AlH(CH3)2I* → AlH(CH3)I* + CH3* on the Al/Cu-terminated θ-CuAl2(101) surface
functional: harmonic transition-state theory on RPBE//rev-vdW-DF2
remark: the surface itself rearranges; the barrier may be far too high, as the path may not begin at the reactant's lowest pose
log10 of the backward rate constant in s⁻¹ (300 °C, per site at unit coverages): 4.0

reaction I2* → 2 I* on N-terminated ε-TaN(10-11)
functional: harmonic transition-state theory on optB88-vdW//rev-vdW-DF2
remark: the same calculation in rev-vdW-DF2 missed its lab check on barriers; no saddle, as the path falls straight to the products; a reactant or product has no intact minimum
log10 of the backward rate constant in s⁻¹ (300 °C, per site at unit coverages): -25.6

N2H4* + Br* → NH2NH* + HBr* on the Mo/N-terminated β-Mo2N(001) surface
functional: harmonic transition-state theory on RPBE//rev-vdW-DF2
remark: no saddle, and the path may rise further
log10 of the backward rate constant in s⁻¹ (300 °C, per site at unit coverages): 12.3

reaction ScCl3* + Si* → ScCl2* + SiCl* on Sc/Si-terminated ScSi(010) (axes c < a < b)
functional: harmonic transition-state theory on RPBE//rev-vdW-DF2
remark: a bond is so stretched that an adsorbate may be little more than its pieces; close to its periodic image, so may depend on the cell's size
log10 of the backward rate constant in s⁻¹ (300 °C, per site at unit coverages): 4.6

the reaction Si3H8* + Br* → SiH3SiH2SiH2* + HBr* on Si-terminated tetragonal WSi2(112) precovered with 6.4 Br per nm², 1.24 nm² cell
functional: harmonic transition-state theory on rev-vdW-DF2
remark: this method missed its lab check on clean surfaces' barriers; the surface itself rearranges; the layer rearranges into a lower form than its reference; the layer has a lower arrangement that the search missed; the barrier may be too high, as the path starts above the reactants' lowest state; the layer rearranges into a higher form than its reference, and a lower one may exist
log10 of the backward rate constant in s⁻¹ (300 °C, per site at unit coverages): 4.6

reaction Rh(C2H4)2(Cp)* → Rh(cyclo[CCHCHCHCH])(C2H4)2* + H* on Si-terminated MnP-type RhSi(011) (axes b < a < c)
functional: harmonic transition-state theory on RPBE//rev-vdW-DF2
remark: an adsorbate's ring lies on the surface, and has nearly left its metal
log10 of the backward rate constant in s⁻¹ (300 °C, per site at unit coverages): 5.5

the reaction SiH3Cl* → SiH3* + Cl* on Si-terminated tetragonal MoSi2(112) precovered with 4.0 N(CH3)2 per nm², 1.24 nm² cell
functional: harmonic transition-state theory on r2SCAN+rVV10//rev-vdW-DF2
remark: the same calculation in rev-vdW-DF2 missed its lab check on clean surfaces' barriers; an adsorbed state may be short-lived; the barrier may be too low, as DFT didn't follow the whole path
log10 of the backward rate constant in s⁻¹ (300 °C, per site at unit coverages): -5.6

the reaction C2* → 2 C* on Al/Co-terminated CoAl(110) precovered with 14.3 Al per nm², 0.91 nm² cell
functional: harmonic transition-state theory on r2SCAN+rVV10//rev-vdW-DF2
remark: the same calculation in rev-vdW-DF2 missed its lab check on clean surfaces' barriers; the surface itself rearranges; the barrier may be too high, as the path starts above the reactants' lowest state; the slab's lower magnetic state isn't used
log10 of the backward rate constant in s⁻¹ (300 °C, per site at unit coverages): -2.4

elementary reaction Co(CH3N(CH3)CH2CHN(CH3)CH3)Cl2* → CoCl2* + CH3N(CH3)CH2CHN(CH3)CH3* on the Si termination of CoSi2(111)
functional: harmonic transition-state theory on optB88-vdW//rev-vdW-DF2
remark: the same calculation in rev-vdW-DF2 missed its lab check on barriers
log10 of the backward rate constant in s⁻¹ (300 °C, per site at unit coverages): 10.1

reaction COH* → OH* + C* on Al-terminated D023-ZrAl3(110)
functional: harmonic transition-state theory on rev-vdW-DF2
remark: this method missed its lab check on barriers
log10 of the backward rate constant in s⁻¹ (300 °C, per site at unit coverages): -4.9

reaction ScCp2* + AlH(CH3)2Cl* → ScHCp2* + Al(CH3)2Cl* on Al/Sc-terminated Al3Sc(111)
functional: harmonic transition-state theory on RPBE//rev-vdW-DF2
remark: an adsorbate's ring lies on the surface, and has nearly left its metal; the saddle is only one stage's, and another may be higher; DFT didn't follow the whole path
log10 of the backward rate constant in s⁻¹ (300 °C, per site at unit coverages): 2.8

reaction Ni(EtCp)* → Ni(cyclo[C(CHCH3)CHCHCHCH])* + H* on Ni/Si-terminated NiSi(010) (axes b < a < c)
functional: harmonic transition-state theory on r2SCAN+rVV10//rev-vdW-DF2
remark: the same calculation in rev-vdW-DF2 missed its lab check on barriers; a bond is so stretched that an adsorbate may be little more than its pieces; the barrier may be too low, as DFT didn't follow the whole path
log10 of the backward rate constant in s⁻¹ (300 °C, per site at unit coverages): 2.1

N2O* → N2* + O* step on an Rh(111) slab with 2.5 Me-amd per nm² already adsorbed, 1.57 nm² cell, Me-amd: N,N'-dimethylacetamidinate
functional: harmonic transition-state theory on RPBE//rev-vdW-DF2
log10 of the backward rate constant in s⁻¹ (300 °C, per site at unit coverages): -9.4
log10 of the reaction probability per collision from the gas (300 °C, if the layer doesn't block it): -6.0

Ni(PF3)2(a) → Ni(PF3)(a) + PF3(a) at the Al-terminated Ni2Al3(10-11) surface
functional: harmonic transition-state theory on r2SCAN+rVV10//rev-vdW-DF2
remark: the same calculation in rev-vdW-DF2 missed its lab check on barriers; an adsorbate has partly split
log10 of the backward rate constant in s⁻¹ (300 °C, per site at unit coverages): 0.6

reaction Ru(MeCp)2* + O* → Ru(cyclo[C(CH2)CHCHCHCH])(MeCp)* + OH* on Ru(0001)
functional: harmonic transition-state theory on rev-vdW-DF2
remark: this method missed its lab check on barriers; an adsorbate's ring lies on the surface, and has nearly left its metal
log10 of the backward rate constant in s⁻¹ (300 °C, per site at unit coverages): -9.6

elementary step Al(CH3)3Cl* + * → Al(CH3)3* + Cl* on NiAl(100) with Al termination
functional: harmonic transition-state theory on rev-vdW-DF2
remark: this method missed its lab check on barriers
log10 of the backward rate constant in s⁻¹ (300 °C, per site at unit coverages): 9.8

the reaction CH3CH2I* → C2H5* + I* on Cu(111)
functional: harmonic transition-state theory on RPBE//rev-vdW-DF2
remark: a structure isn't fully relaxed
log10 of the backward rate constant in s⁻¹ (300 °C, per site at unit coverages): 6.0
log10 of the reaction probability per collision from the gas (300 °C): -7.5

reaction CpH* → (Cp)* + H* on Ni-terminated δ-Ni2Si(100) (axes b < a < c) precovered with 15.3 Si per nm², cell cross-section 1.05 nm^2
functional: harmonic transition-state theory on RPBE//rev-vdW-DF2
remark: the surface itself rearranges
log10 of the backward rate constant in s⁻¹ (300 °C, per site at unit coverages): 7.8

reaction Ir(CH2CHCHCH2)(Cp)* → Ir(cyclo[CCHCHCHCH])(CH2CHCHCH2)* + H* on Ir(111)
functional: harmonic transition-state theory on rev-vdW-DF2
remark: this method missed its lab check on barriers; an adsorbate's ring lies on the surface, and has nearly left its metal
log10 of the backward rate constant in s⁻¹ (300 °C, per site at unit coverages): -16.6

reaction Al(EtCp)Cl* → Al(EtCp)* + Cl* on Al/Ru-terminated RuAl(110)
functional: harmonic transition-state theory on optB88-vdW//rev-vdW-DF2
remark: the same calculation in rev-vdW-DF2 missed its lab check on barriers
log10 of the backward rate constant in s⁻¹ (300 °C, per site at unit coverages): 10.2

the reaction Si2H6* + I* → SiH3SiH2* + HI* on Si-terminated Mo5Si3(110)
functional: harmonic transition-state theory on RPBE//rev-vdW-DF2
remark: the path's real top is probably higher; only an estimate, as no saddle converged; a reactant or product has no intact minimum
log10 of the backward rate constant in s⁻¹ (300 °C, per site at unit coverages): 13.1

bond-breaking step CCO* → C2* + O* on oxygen-precovered molybdenum (321), 18.9 O nm⁻², cell cross-section 1.11 nm^2
functional: harmonic transition-state theory on r2SCAN+rVV10//rev-vdW-DF2
remark: the same calculation in rev-vdW-DF2 missed its lab check on clean surfaces' barriers; the surface itself rearranges; the layer rearranges into a higher form than its reference, and a lower one may exist; an adsorbed state may be short-lived; the layer has a lower arrangement that the search missed; the barrier may be too high, as the path starts above the reactants' lowest state; counts from the reactant's rearranged layer; the top may be too high, as its layer is in a higher form than the reactant's; may include a further rebuilding of the surface
log10 of the backward rate constant in s⁻¹ (300 °C, per site at unit coverages): -9.0

reaction Mo(C6H6)* → Mo(cyclo[CCHCHCHCHCH])* + H* on Si-terminated Mo3Si(110) precovered with 17.7 Si per nm², cell cross-section 1.35 nm^2
functional: harmonic transition-state theory on r2SCAN+rVV10//rev-vdW-DF2
remark: the same calculation in rev-vdW-DF2 missed its lab check on clean surfaces' barriers; the surface itself rearranges; the layer rearranges into a lower form than its reference; the barrier may be far too high, as the path may not begin at the reactant's lowest pose; the search may have missed a lower arrangement of the layer; the barrier may be too low, as DFT didn't follow the whole path
log10 of the backward rate constant in s⁻¹ (300 °C, per site at unit coverages): -4.3

reaction Ta((CH3)3CN)* → Ta* + (CH3)3CN* on Al-terminated Al3Ta(110) precovered with 17.2 Al per nm², cell cross-section 1.4 nm^2
functional: harmonic transition-state theory on rev-vdW-DF2
remark: this method missed its lab check on clean surfaces' barriers; the surface itself rearranges; an adsorbed state may be short-lived; the barrier may be far too high, as the path may not begin at the reactant's lowest pose; a lower path, on which other bonds change too, may exist; only an estimate, as no saddle converged
log10 of the backward rate constant in s⁻¹ (300 °C, per site at unit coverages): -5.1

the reaction Si2Cl6* → 2 SiCl3* on Si-terminated NbSi2(10-12) precovered with 3.9 Si per nm², 1.53 nm² cell
functional: harmonic transition-state theory on r2SCAN+rVV10//rev-vdW-DF2
remark: the same calculation in rev-vdW-DF2 missed its lab check on clean surfaces' barriers; the surface itself rearranges; the search may have missed a lower arrangement of the layer; DFT didn't follow the whole path
log10 of the backward rate constant in s⁻¹ (300 °C, per site at unit coverages): -6.4

the reaction Ir(PF3)* → Ir* + PF3* on Si-terminated IrSi(011) (axes b < a < c) precovered with 16.5 Si per nm², 1.57 nm² cell
functional: harmonic transition-state theory on optB88-vdW//rev-vdW-DF2
remark: the same calculation in rev-vdW-DF2 missed its lab check on clean surfaces' barriers; the surface itself rearranges; only an estimate, as no saddle converged
log10 of the backward rate constant in s⁻¹ (300 °C, per site at unit coverages): 7.3

reaction Ru(chd)(CO)3* → Ru(cyclo[CH2CHCHCHCHCH])(CO)3* + H* on Ru/Si-terminated CsCl-type RuSi(110), chd: 1,3-cyclohexadiene
functional: harmonic transition-state theory on optB88-vdW//rev-vdW-DF2
remark: the same calculation in rev-vdW-DF2 missed its lab check on barriers; an adsorbate's ring lies on the surface, and has nearly left its metal; the barrier may be too low, as DFT didn't follow the whole path; the barrier may be far too high, as the path may not begin at the reactant's lowest pose
log10 of the backward rate constant in s⁻¹ (300 °C, per site at unit coverages): -1.9

the reaction SiCl3OCH3* → SiCl2OCH3* + Cl* on Si-terminated ZrSi2(021) (axes c < a < b)
functional: harmonic transition-state theory on optB88-vdW//rev-vdW-DF2
remark: the same calculation in rev-vdW-DF2 missed its lab check on barriers; the saddle is mainly another motion than the bond's breaking
log10 of the backward rate constant in s⁻¹ (300 °C, per site at unit coverages): -5.5
log10 of the reaction probability per collision from the gas (300 °C): -3.0

reaction TiCpCl3* + H* → TiCpCl2* + HCl* on Si/Ti-terminated Ti5Si3(0001)
functional: harmonic transition-state theory on RPBE//rev-vdW-DF2
remark: the program warned about an electronic state; an adsorbate's ring lies on the surface, and has nearly left its metal; the path's real top is probably higher; only an estimate, as no saddle converged
log10 of the backward rate constant in s⁻¹ (300 °C, per site at unit coverages): 9.1

Al(CH3)F(ads) → AlF(ads) + CH3(ads) on Pt(111)
functional: harmonic transition-state theory on RPBE//rev-vdW-DF2
log10 of the backward rate constant in s⁻¹ (300 °C, per site at unit coverages): 8.6

Co(CH2CCH2)(CO)2(ads) → Co(CH2CCH2)(CO)(ads) + CO(ads) on Co(0001)
functional: harmonic transition-state theory on r2SCAN+rVV10//rev-vdW-DF2
remark: the same calculation in rev-vdW-DF2 missed its lab check on barriers; the saddle has no imaginary mode on a rigid slab; an earlier saddle may be higher
log10 of the backward rate constant in s⁻¹ (300 °C, per site at unit coverages): 9.7

Si2H6* → 2 SiH3* at the Si-terminated NiSi2(111) surface covered beforehand by 5.2 CH2CHCH2 per square nanometre, cell cross-section 1.15 nm^2
functional: harmonic transition-state theory on optB88-vdW//rev-vdW-DF2
remark: the same calculation in rev-vdW-DF2 missed its lab check on clean surfaces' barriers; the surface itself rearranges; the layer has a lower arrangement that the search missed; counts from the reactant's rearranged layer; the search may have missed a lower arrangement of the layer; no saddle, and the path may rise further
log10 of the backward rate constant in s⁻¹ (300 °C, per site at unit coverages): -6.2